Calculated properties

DFT (r2SCAN) run on Zn3Ag4La2 in Fmmm finished: abs. cross section per particle volume (small sphere in water, 400–700 nm) = 23 μm²/μm³, abs. cross section per particle volume (small sphere in water, 700–1350 nm) = 4.8 μm²/μm³
DFT (r2SCAN) run on Ga4IrRh2La in R-3m finished: abs. cross section per particle volume (small sphere in water, 400–700 nm) = 17 μm²/μm³, abs. cross section per particle volume (small sphere in water, 700–1350 nm) = 6.6 μm²/μm³
DFT (r2SCAN) run on PdMgTe in Pnma finished: abs. cross section per particle volume (small sphere in water, 400–700 nm) = 8.7 μm²/μm³, abs. cross section per particle volume (small sphere in water, 700–1350 nm) = 3.1 μm²/μm³
DFT (r2SCAN) run on AlAu4Ag2Sr2 in I4/mmm finished: abs. cross section per particle volume (small sphere in water, 400–700 nm) = 22 μm²/μm³, abs. cross section per particle volume (small sphere in water, 700–1350 nm) = 4.9 μm²/μm³
DFT (r2SCAN) run on AlSr4Ge3 in Pmm2 finished: abs. cross section per particle volume (small sphere in water, 400–700 nm) = 13 μm²/μm³, abs. cross section per particle volume (small sphere in water, 700–1350 nm) = 5.8 μm²/μm³
DFT (r2SCAN) run on Zn8Ir in I4/mmm finished: abs. cross section per particle volume (small sphere in water, 400–700 nm) = 15 μm²/μm³, abs. cross section per particle volume (small sphere in water, 700–1350 nm) = 3.1 μm²/μm³
r2SCAN+rVV10 run on Ca2ScZrSb4 in P2/m finished: abs. cross section per particle volume (small sphere in water, 400–700 nm) = 17 μm²/μm³, abs. cross section per particle volume (small sphere in water, 700–1350 nm) = 7.6 μm²/μm³
DFT (r2SCAN) run on Sr3Rh2Ga9 in Immm finished: abs. cross section per particle volume (small sphere in water, 400–700 nm) = 17 μm²/μm³, abs. cross section per particle volume (small sphere in water, 700–1350 nm) = 5.2 μm²/μm³